First-principles data

* La5Mn4Si4H6 (space group I4/mmm): r²SCAN net spin moment 0.0 μB per atom